Computed values

Task: estimate the r²SCAN+rVV10 result for the reaction Al-O + NH3 → Al-NH2 + H-O of one molecule with one Al-O bond in LaAlO3 (amorphous) (at one typical 1.76 Å bond of the attacked AlO4 unit, leaving O shared by 2 Al and 1 La, its other bonds at 120° and 134° to this one) (remark: not checked against measurements; a learned potential made the glass; other bonds change too; the search is unsure in glasses with a metal).
Answer: reactant complex energy with respect to the isolated molecule and the empty glass 1.72 eV

Task: estimate the transition-state theory on RPBE with r²SCAN+rVV10's prefactor result for a single zinc adatom at a close-packed step of Al(100) (remark: the same calculation in r2SCAN+rVV10 missed its lab check on barriers).
Answer: rate constant k(25 °C) per path for hops along the step's lower edge 8.5e+07 s⁻¹, rate constant k(100 °C) per path for hops along the step's lower edge 7.6e+08 s⁻¹, rate constant k(250 °C) per path for hops along the step's lower edge 9.2e+09 s⁻¹ and rate constant k(400 °C) per path for hops along the step's lower edge 3.7e+10 s⁻¹

Task: estimate the RPBE on r²SCAN geometries result for vacancy-mediated Be diffusion in hexagonal VN (No. 187) (on the N sublattice, in a pair with one N vacancy) (remark: not checked against measurements; a structure wasn't relaxed in its final electronic state).
Answer: impurity–vacancy binding energy (positive if attractive) 1.09 eV

Q: What does r²SCAN+rVV10 give for the reaction Cr* + ZrCl4(g) → [1 Zr in Cr's place, with 1 Cl adsorbed]* + CrCl3(g) at a top Cr atom (originally bonded to 5 O) on pristine Cr2O3(01-12) surface (surface area of 1.32 nm² per cell) (remark: not checked against measurements)?
A: The ΔE of the conversion reaction is -0.14 eV.